Computed values

* NiTeS2 in R-3m: r²SCAN-L computed energy gap 0.0 eV
* CaOCl in C2/m, sheet, 3 layers: r²SCAN+D3(BJ)-ATM E_vac − E_VBM 7.7 eV
* MnP-type NiSi in Pnma, neutral Si-on-Ni antisite, 32-atom cell: optPBE-vdW density of states within about 0.4 eV of the Fermi energy 0.340 states/eV per atom
* Zr2CrZn (110) surface in P4/mmm, 6.9 Å film: PBEsol vacuum work function 4.2 eV
* K2PbSn2Se4 (010) surface in C2/m, 4.2 Å film: HSE06 computed E_g (direct) 1.695 eV
* PoSe3 (001) surface in Im-3m, 17.6 Å film: HSE06 (remark: doubtful) vacuum work function 5.5 eV
* Zr3Ni2Si4 in C2/m, neutral Si vacancy (3-fold site), 27-atom cell: rMS-RPBEl density of states within about 0.4 eV of the Fermi energy 0.490 states/eV per atom
* BaCrS2 in P4/nmm: PBEsol E_form -1.3 eV per atom
* YbBr2 (010) surface in Pnnm, 10.2 Å film: HSE06 specific surface energy 0.2 J/m2
* Ta8Au in I4/mmm: PET-OMAD-S (machine-learned potential) (remark: without LO-TO splitting) top zone-centre optical mode 165 1/cm
* InGa5N5Sb in P3m1, As substituting for N (site 3 of 5), 1 in 15: PET-MAD-S 1.6 (machine-learned potential) ΔE_sub 1.1 eV
* La8SiGe7 in Cm: r2SCAN E_form -0.9 eV per atom
* Ba3ScTa2O9 in P-3m1, N substituting for O (next to 2 Ta), 1 in 18: LDA density of states within about 0.4 eV of the Fermi energy 0.147 states/eV per atom
* Cs2AgCoI2Cl4 in C2/m: PBEsol electron band mass 1.62 m0
* Ti6C5O (010) surface in C2/m, 13.6 Å film: vdW-DF3-opt1 (remark: doubtful: it includes the strain energy of another functional's geometry) specific surface energy 4.3 J/m2
* ZnTe, Be substituting for Zn, 1 in 16: r²SCAN+D3(BJ) ΔE_sub 0.3 eV